Computed values

Mo3O8W in P-6m2, hexagonal
functional: rev-vdW-DF2
average electron effective mass: 0.65 m_e

GeP2Si in P3m1, trigonal
functional: HSE06
calculated Eg (direct): 1.835 eV

AsHZn2 in P4/mmm, tetragonal
functional: PET-OMAD-S (machine-learned potential)
heat of formation: 0.1 eV/atom

O6Sn2TiZr in Amm2, orthorhombic
functional: WC
remark: doubtful: it relaxed to a cell whose proportions differ from the given one's by over 8%
atomic volume: 13 Å³ per atom